the reaction SiBrI2* → SiI2* + Br* on Si-terminated TiSi(210) (axes b < c < a) by r2SCAN+rVV10//rev-vdW-DF2 (remark: not checked against measurements; a bond is so stretched that an adsorbate may be little more than its pieces) -> energy of reaction with all species adsorbed separately -0.22 eV
dissociation of adsorbed CH₂N into adsorbed HCN and H on the Co/Si-terminated CoSi(100) surface by r2SCAN+rVV10//rev-vdW-DF2 (remark: not checked against measurements; the slab's lower magnetic state isn't used) -> energy of reaction with all species adsorbed separately 0.46 eV
elementary step cyclo[C(C(C)(CH₃))CHCHC(CH₃)CHCH]* + O* -> cyclo[C(C(C)(CH₃))CHCHC(CH₂)CHCH]* + OH* on the Ru(0001) surface by optB88-vdW//rev-vdW-DF2 (remark: not checked against measurements) -> energy of reaction with all species adsorbed separately 0.48 eV
pristine W(110), reaction [C4H3N]H* + HfCp(NMe2)3 → [C4H3N]Hf(C5H5)(NMe2)2* + HNMe2 (HfCp(NMe2)3 = (cyclopentadienyl)tris(dimethylamido)hafnium) at a full inhibitor layer of pyrrole (bound by pyrrole → C4H4N* + ½ H2; 4.7 per nm²), 1.48 nm² cell by rev-vdW-DF2//r2SCAN+rVV10 (remark: not checked against measurements) -> adsorbed-product state energy with respect to the isolated reactants 0.43 eV, overall energy change of reaction from isolated reactants to isolated products 0.52 eV
the reaction CH3C* → CH3* + C* on Si-terminated tetragonal WSi2(112) by RPBE//rev-vdW-DF2 (remark: not checked against measurements; the surface itself rearranges) -> energy of reaction with all species adsorbed separately 0.28 eV
dissociation of adsorbed CH₃CCHCCH₃ into adsorbed CH₃CCHCCH₂ and H on the Al/Ni-terminated NiAl(110) surface by r2SCAN+rVV10//rev-vdW-DF2 (remark: not checked against measurements) -> energy of reaction with all species adsorbed separately -0.20 eV
amorphous SiO₂ with 4.1 OH nm⁻² after the reaction O-H* + MoO₂Br₂ → O-MoO₂Br* + HBr, reaction MoO2Br* + H2 → MoHOBr(OH)*, 1.45 nm² cell by rev-vdW-DF2//r2SCAN+rVV10 (remark: not checked against measurements; one patch of a glass that a learned potential made; the slab has a lower form) -> adsorbed-product state energy with respect to the isolated reactants 0.07 eV
SiH₂OC(CH₃)(CHC(CH₃)(O))* → acac* + SiH₂* on the Si-terminated CoSi₂(111) surface, acac: acetylacetonate by rev-vdW-DF2 (remark: not checked against measurements) -> energy of reaction with all species adsorbed separately 0.34 eV
RhCl(PF₃)₂* + B* -> Rh(PF₃)₂* + BCl* on Rh (111) by RPBE//rev-vdW-DF2 (remark: this method puts whole depositions too far uphill) -> energy of reaction with all species adsorbed separately -0.88 eV
otherwise clean Si(001)-(2×1) with one subsurface P atom directly below the reaction site, reaction GeH3* → GeH2* + H* (decomposition of an adsorbed fragment; the group's H moves to a surface Si atom that is three or more bonds from its site, and its Ge atom bonds to a surface Si atom that is two bonds from its site) at the two atoms of one dimer (Si-GeH3 and Si-H), 2.36 nm² cell by rev-vdW-DF2//r2SCAN+rVV10 (remark: not checked against measurements; a bare dimer is flat rather than buckled in some state) -> E_rxn -0.88 eV, best-site reaction energy to the product, among the sites sampled -1.15 eV
reaction Al(N(CH3)2)2* → Al(N(CH3)2)* + N(CH3)2* on Al-terminated θ-CuAl2(001) by r2SCAN+rVV10//rev-vdW-DF2 (remark: this method puts whole depositions too far uphill) -> energy of reaction with all species adsorbed separately 0.15 eV
reaction Mo((CH3)3CN)(N(CH3)2)2* → Mo(N(CH3)2)2* + (CH3)3CN* on Mo(321) by RPBE//rev-vdW-DF2 (remark: this method puts whole depositions too far uphill) -> energy of reaction with all species adsorbed separately -1.13 eV
reaction Ni(CH2CHCH2)* + H* → Ni* + CH3CHCH2* on Ni-terminated δ-Ni2Si(100) (axes b < a < c) by optB88-vdW//rev-vdW-DF2 (remark: this method puts whole depositions too far uphill) -> energy of reaction with all species adsorbed separately -0.39 eV
non-crystalline Si₂N₂O, reaction Si-N + H2O → Si-OH + H-N of one molecule with one Si-N bond, at one 1.75 Å bond picked as typical, with the attacked Si bonded to 1 O and 3 N, and the leaving N to 3 Si at angles of 87° and 134° to the bond by r2SCAN on r2SCAN+rVV10 geometries (remark: the same calculation in r2SCAN+rVV10 missed its lab check on reaction energies; a learned potential made the glass; other bonds change too; the attacked bond doesn't fully break) -> ΔE_rxn (vs. free molecule + empty glass, negative = favourable) 0.84 eV
reaction Ti(CH3CH(CH2)CH3)Cl3* + H* → TiCl3* + CH3CH(CH3)CH3* on Al-terminated γ-TiAl(110) by RPBE//rev-vdW-DF2 (remark: this method puts whole depositions too far uphill; may include the slab's own magnetism) -> energy of reaction with all species adsorbed separately -0.48 eV
H-free amorphous silicon oxycarbide with 9 at.% C (Si₄₂C₁₀O₆₄ model), reaction Si-C + NH3 → Si-NH2 + H-C of one molecule with one Si-C bond, at one 1.89 Å bond picked as typical, with the attacked Si bonded to 2 O and 2 C, and the leaving C to 4 Si at angles of 84°, 103° and 112° to the bond by PBE0-D3(BJ) on r2SCAN+rVV10 geometries (remark: the same calculation in r2SCAN+rVV10 missed its lab check on reaction energies; the glass is a bond-switching model; other bonds change too) -> ΔE_rxn (vs. free molecule + empty glass, negative = favourable) 0.83 eV